{"compound": "HfTi4S4Se6", "space_group": "P3m1, trigonal", "system": "-3.6% uniaxial strain along [1-100]", "method": "HSE06+D3(BJ)", "V/N [Å³ per atom]": 19.5}
{"compound": "ScTiN", "space_group": "P-6m2, hexagonal", "method": "HSE06", "V/N [Å³ per atom]": 13.8}